Relaxed structures from a DFT study of B on Mg's site next to F on O's site in MgO (Fm-3m)

They can include metastable forms, forms that only their symmetry keeps from distorting, and reference structures, such as a clean host or a free molecule. Many lattices were held, and may come from another functional. Learned potentials proposed many of the starting structures, and made any amorphous part.

A supercell with the defect (1 B, 1 F, 38 Mg and 38 O atoms), relaxed in r2SCAN:
78
Lattice="-6.3057 4.2038 -6.3057 4.2038 6.3057 -6.3057 6.3057 -4.2038 -6.3057" pbc="T T T"
Mg 2.098 4.215 -14.72
O 4.194 4.172 -14.684
Mg 6.31 4.194 -14.682
O 2.094 6.301 -14.706
B -1.435 9.828 -13
Mg 2.013 2.108 -12.605
O 4.137 2.052 -12.611
Mg 6.27 2.102 -12.605
O 8.265 2.106 -12.614
O 0.002 2.242 -12.615
Mg -0.007 4.224 -12.598
O 2.112 4.209 -12.621
Mg 4.191 4.173 -12.627
O 6.274 4.205 -12.61
O -0.009 6.279 -12.615
Mg 2.109 6.274 -12.639
Mg 0.162 8.244 -12.533
Mg 0.004 2.044 -10.562
Mg 8.477 2.104 -10.57
O 2.061 6.301 -10.576
O 4.177 -0.003 -10.514
Mg 6.309 0.016 -10.526
O 8.433 0.008 -10.519
O -2.096 2.101 -10.518
O 2.101 2.095 -10.513
Mg 4.18 2.088 -10.517
O 6.271 2.095 -10.516
Mg -2.098 4.189 -10.518
O -0.005 4.213 -10.482
Mg 2.089 4.219 -10.516
O 4.199 4.224 -10.525
Mg 6.32 4.179 -10.542
O -2.112 6.311 -10.511
Mg -0.006 6.29 -10.475
O 0.034 8.371 -10.451
O 0.011 -0.004 -10.361
Mg 2.053 -0.026 -10.434
Mg -2.076 8.455 -10.432
Mg -4.218 4.172 -8.466
Mg 4.234 4.204 -8.465
O 4.198 -2.087 -8.392
Mg 6.291 -2.039 -8.358
Mg -0.003 0.016 -8.386
O 2.12 0.011 -8.377
Mg 4.201 0.002 -8.399
O 6.303 0.022 -8.432
Mg -2.083 2.085 -8.436
O 0.013 2.134 -8.398
Mg 2.104 2.122 -8.403
O 4.205 2.135 -8.388
Mg 6.316 2.093 -8.445
O -2.147 4.191 -8.388
Mg -0.007 4.204 -8.411
O 2.158 4.242 -8.395
O 6.346 4.162 -8.438
O -4.242 6.256 -8.399
Mg -2.129 6.287 -8.403
O -0.033 6.291 -8.403
Mg 2.053 6.324 -8.351
O 0.011 0.015 -6.36
Mg 4.272 -2.166 -6.302
Mg 2.129 -0.011 -6.321
O 4.195 0.014 -6.299
O -2.074 2.094 -6.311
Mg 0.022 2.146 -6.331
Mg 4.213 2.066 -6.291
O 2.145 2.161 -6.314
Mg -2.072 4.179 -6.293
O -0.015 4.211 -6.323
Mg 2.101 4.297 -6.301
O -4.345 3.99 -6.183
O 4.414 4.332 -6.176
Mg -0.019 0.027 -4.408
O 0.013 2.16 -4.273
O 2.077 0 -4.221
Mg -2.075 2.093 -4.171
Mg 2.094 2.123 -4.22
F -0.267 0.288 -2.591

A supercell with the defect (1 B, 1 F, 38 Mg and 38 O atoms), relaxed in HSE06:
78
Lattice="-6.3057 4.2038 -6.3057 4.2038 6.3057 -6.3057 6.3057 -4.2038 -6.3057" pbc="T T T"
Mg 2.099 4.215 -14.72
O 4.194 4.171 -14.683
Mg 6.31 4.194 -14.681
O 2.095 6.299 -14.705
B -1.424 9.819 -13.005
Mg 2.012 2.11 -12.606
O 4.136 2.051 -12.611
Mg 6.271 2.102 -12.605
O 8.265 2.106 -12.615
O 0.003 2.242 -12.615
Mg -0.007 4.223 -12.598
O 2.113 4.209 -12.621
Mg 4.191 4.173 -12.627
O 6.274 4.205 -12.61
O -0.011 6.278 -12.615
Mg 2.109 6.273 -12.639
Mg 0.166 8.241 -12.531
Mg 0.005 2.044 -10.562
Mg 8.478 2.103 -10.57
O 2.06 6.301 -10.578
O 4.176 -0.003 -10.515
Mg 6.309 0.016 -10.526
O 8.434 0.008 -10.519
O -2.095 2.101 -10.519
O 2.101 2.095 -10.513
Mg 4.18 2.088 -10.517
O 6.27 2.094 -10.517
Mg -2.098 4.188 -10.519
O -0.005 4.213 -10.481
Mg 2.089 4.219 -10.516
O 4.199 4.224 -10.526
Mg 6.322 4.178 -10.542
O -2.112 6.312 -10.512
Mg -0.007 6.29 -10.474
O 0.01 -0.002 -10.355
Mg 2.051 -0.027 -10.433
O 0.035 8.37 -10.449
Mg -2.075 8.458 -10.432
Mg -4.218 4.17 -8.47
Mg 4.237 4.205 -8.469
O 4.197 -2.085 -8.391
Mg 6.292 -2.037 -8.356
Mg -0.003 0.017 -8.384
O 2.12 0.011 -8.376
Mg 4.2 0.003 -8.399
O 6.303 0.023 -8.432
Mg -2.083 2.083 -8.437
O 0.013 2.135 -8.397
Mg 2.104 2.123 -8.403
O 4.205 2.135 -8.388
Mg 6.317 2.093 -8.446
O -2.148 4.191 -8.388
Mg -0.007 4.204 -8.412
O 2.159 4.242 -8.395
O 6.351 4.157 -8.44
O -4.242 6.256 -8.399
Mg -2.13 6.287 -8.404
O -0.034 6.291 -8.403
Mg 2.05 6.323 -8.35
O 0.011 0.015 -6.359
Mg 4.272 -2.166 -6.303
Mg 2.129 -0.011 -6.321
O 4.194 0.013 -6.299
O -2.074 2.094 -6.31
Mg 0.023 2.146 -6.331
Mg 4.212 2.063 -6.292
O 2.146 2.163 -6.314
Mg -2.069 4.179 -6.293
O -0.015 4.212 -6.323
Mg 2.099 4.298 -6.302
O -4.356 3.988 -6.181
O 4.416 4.345 -6.175
Mg -0.019 0.027 -4.408
O 0.013 2.161 -4.274
O 2.078 0 -4.222
Mg -2.074 2.093 -4.169
Mg 2.094 2.124 -4.22
F -0.272 0.291 -2.589

A supercell with the defect (1 B, 1 F, 38 Mg and 38 O atoms), relaxed in PBEsol:
78
Lattice="-6.3057 4.2038 -6.3057 4.2038 6.3057 -6.3057 6.3057 -4.2038 -6.3057" pbc="T T T"
Mg 2.097 4.213 -14.72
O 4.195 4.173 -14.685
Mg 6.311 4.193 -14.682
O 2.093 6.302 -14.709
B -1.456 9.86 -12.971
Mg 2.014 2.102 -12.605
O 4.137 2.051 -12.611
Mg 6.269 2.102 -12.605
O 8.265 2.106 -12.613
O 0.002 2.239 -12.613
Mg -0.006 4.223 -12.599
O 2.112 4.209 -12.621
Mg 4.191 4.172 -12.628
O 6.276 4.206 -12.611
O -0.011 6.28 -12.617
Mg 2.108 6.276 -12.64
Mg 0.156 8.252 -12.544
Mg 0.004 2.045 -10.563
Mg 8.474 2.103 -10.569
O 2.064 6.301 -10.573
O 4.179 -0.004 -10.513
Mg 6.311 0.014 -10.524
O 8.433 0.006 -10.518
O -2.098 2.102 -10.516
O 2.103 2.094 -10.512
Mg 4.182 2.09 -10.515
O 6.272 2.097 -10.514
Mg -2.098 4.188 -10.519
O -0.005 4.213 -10.483
Mg 2.089 4.216 -10.517
O 4.2 4.222 -10.527
Mg 6.32 4.181 -10.541
O -2.112 6.312 -10.513
Mg -0.006 6.291 -10.477
O 0.033 8.372 -10.455
O 0.012 -0.005 -10.371
Mg 2.057 -0.026 -10.432
Mg -2.076 8.453 -10.433
Mg -4.22 4.176 -8.466
Mg 4.231 4.211 -8.463
O 4.202 -2.092 -8.393
Mg 6.293 -2.047 -8.355
Mg -0.003 0.015 -8.389
O 2.121 0.009 -8.377
Mg 4.204 0 -8.399
O 6.303 0.021 -8.431
Mg -2.083 2.086 -8.436
O 0.013 2.132 -8.401
Mg 2.104 2.122 -8.404
O 4.205 2.136 -8.387
Mg 6.314 2.094 -8.444
O -2.147 4.191 -8.387
Mg -0.005 4.204 -8.412
O 2.155 4.239 -8.396
O 6.338 4.17 -8.43
O -4.239 6.258 -8.399
Mg -2.128 6.287 -8.404
O -0.034 6.292 -8.404
Mg 2.054 6.321 -8.349
O 0.012 0.015 -6.364
Mg 4.271 -2.167 -6.302
Mg 2.13 -0.011 -6.322
O 4.196 0.011 -6.301
O -2.074 2.094 -6.312
Mg 0.023 2.144 -6.332
Mg 4.212 2.065 -6.293
O 2.145 2.161 -6.315
Mg -2.071 4.18 -6.292
O -0.014 4.21 -6.322
Mg 2.105 4.297 -6.301
O -4.351 4.003 -6.182
O 4.404 4.347 -6.18
Mg -0.017 0.023 -4.412
O 0.013 2.154 -4.268
O 2.08 0 -4.223
Mg -2.075 2.091 -4.173
Mg 2.095 2.121 -4.219
F -0.249 0.26 -2.586

A supercell with the defect (1 B, 1 F, 38 Mg and 38 O atoms), relaxed in RPBE:
78
Lattice="-6.3057 4.2038 -6.3057 4.2038 6.3057 -6.3057 6.3057 -4.2038 -6.3057" pbc="T T T"
Mg 2.096 4.21 -14.719
O 4.194 4.174 -14.686
Mg 6.311 4.194 -14.684
O 2.092 6.303 -14.712
B -1.467 9.87 -12.966
Mg 2.014 2.094 -12.604
O 4.138 2.052 -12.61
Mg 6.271 2.101 -12.605
O 8.276 2.106 -12.614
O 0.001 2.228 -12.614
Mg -0.005 4.219 -12.599
O 2.112 4.207 -12.621
Mg 4.191 4.171 -12.628
O 6.279 4.206 -12.612
O -0.011 6.281 -12.617
Mg 2.107 6.276 -12.641
Mg 0.152 8.256 -12.548
Mg 0.003 2.045 -10.564
Mg 8.472 2.104 -10.569
O 2.065 6.301 -10.571
O 4.18 -0.003 -10.512
Mg 6.311 0.014 -10.524
O 8.432 0.005 -10.517
O -2.1 2.103 -10.515
O 2.103 2.094 -10.511
Mg 4.183 2.093 -10.513
O 6.275 2.098 -10.514
Mg -2.1 4.189 -10.517
O -0.005 4.211 -10.483
Mg 2.09 4.214 -10.517
O 4.201 4.222 -10.527
Mg 6.319 4.184 -10.54
O -2.112 6.312 -10.512
Mg -0.006 6.291 -10.479
O 0.032 8.374 -10.457
O 0.011 -0.005 -10.382
Mg 2.059 -0.024 -10.433
Mg -2.077 8.451 -10.434
Mg -4.229 4.178 -8.457
Mg 4.229 4.222 -8.456
O 4.204 -2.095 -8.395
Mg 6.293 -2.05 -8.355
Mg -0.003 0.014 -8.394
O 2.121 0.01 -8.379
Mg 4.205 0.002 -8.399
O 6.303 0.02 -8.43
Mg -2.083 2.089 -8.436
O 0.013 2.132 -8.404
Mg 2.105 2.123 -8.405
O 4.206 2.139 -8.386
Mg 6.313 2.095 -8.443
O -2.149 4.192 -8.386
Mg -0.005 4.204 -8.411
O 2.156 4.24 -8.396
O 6.333 4.176 -8.426
O -4.24 6.257 -8.398
Mg -2.128 6.286 -8.404
O -0.033 6.292 -8.404
Mg 2.055 6.32 -8.35
O 0.012 0.015 -6.368
Mg 4.27 -2.167 -6.301
Mg 2.131 -0.009 -6.323
O 4.196 0.009 -6.301
O -2.073 2.095 -6.313
Mg 0.025 2.144 -6.333
Mg 4.212 2.069 -6.293
O 2.144 2.16 -6.314
Mg -2.074 4.181 -6.292
O -0.012 4.21 -6.321
Mg 2.112 4.296 -6.3
O -4.344 4.012 -6.183
O 4.394 4.34 -6.181
Mg -0.016 0.022 -4.417
O 0.012 2.151 -4.264
O 2.08 0.001 -4.223
Mg -2.076 2.092 -4.175
Mg 2.094 2.119 -4.218
F -0.231 0.24 -2.581
